DFT results

As2MgO4 (P4_2/mbc, No. 135) | HSE06 | calculated bandgap: 4.2 eV
AcO4V (I4_1/amd, No. 141), neutral Vac(O) center | r²SCAN | net moment change per monovacancy (ΔM_vac): 0.00 Bohr magnetons
Cu3O4V (I-42m, No. 121) | r2SCAN+U | mean atomic volume: 12 Å³/atom
In8NiSe6(1 1 1) (Pnnm, No. 58), spin-paired calculation | r2SCAN+rVV10 | surface energy per unit area: 0.5 J/m2
Al3Cr4MnO12 (P-1, No. 2) | r2SCAN+U | calculated bandgap: 1.1 eV
BaF6Hg2 (I4/mmm, No. 139), element: F, temperature: 800, vacancies: 0 | PET-MAD corrected by r2SCAN+U, by classical dynamics | log Dtr (or upper bound) for F in the ideal lattice from DFT-corrected MLIP MD at T = 800 K: -4.90 cm²/s | log₁₀ σ_F (ionic, 800 K, perfect crystal, value or upper limit): 0.56 log₁₀ of S/cm | activation energy for F diffusion in the perfect crystal from MD with a DFT-corrected potential: 0.30 eV
Au (R-3m, No. 166) | r2SCAN+rVV10 | calculated bandgap: 0.0 eV [experiment: Au (Fm-3m): band gap 0 eV (a metal, no gap)]
Li2O2Zn (P6_3/mmc, No. 194) | r2SCAN+rVV10 | shear elastic modulus: 56 GPa | E-modulus: 145 GPa
ordered Mg0.5Cd0.5S (Pna2_1, No. 33), start: r²SCAN | GW (G₀W₀@r2SCAN) | calculated bandgap: 3.9 eV
AgPtW (R-3m, No. 166) | r²SCAN | crystallographic density Dx: 16.78 g cm⁻³ | E_compound − E_competing phases: 181 meV atom⁻¹ | cohesive energy: 5.50 eV/atom | N(EF): 0.61 per eV per atom
C12O6SrTi15(0001) (P-31m, No. 162) | r²SCAN | electron work function: 1.7 eV
Al16Cu16O41Si4 (Cm, No. 8) | r2SCAN+U+rVV10 | mean atomic volume: 10 Å³/atom